monoclinic HfO2 (space group P21/c), Fe on Hf's site, net spin 4 μB at charge 0 and 5 μB at charge -1
functional: HISS
remark: the spin is unsure; such values missed their lab check
vertical emission energy for radiative electron capture at charge state 0: 4.44 eV